Compound  System  Method  Remark  Result
TiN(111), with a full layer of NH in the places of the next N  tetrakis(ethylmethylamido)hafnium adsorbed, 1.47 nm² cell, gas at 10 Pa  transition-state theory on r2SCAN+rVV10  not checked against measurements  log10(θ) at adsorption-desorption equilibrium for the intact molecule, 250 °C, reactions ignored -7.0
F-terminated amorphous HfO2 (6.7 F nm⁻²)  reaction MoO2Cl2 → MoO2Cl* + Cl* at a full inhibitor layer of butanethiol (bound by BuSH + F* → C4H9S* + HF; 4.2 per nm²), less one molecule per cell,, lateral cell area: 1.19 nm²  HSE06-D3(BJ)//r2SCAN+rVV10  not checked against measurements; an unconfirmed saddle; one patch of a glass that a learned potential made; the slab has a lower form  ETS(inhibited) − ETS(uninhibited), each at its best site 0.92 eV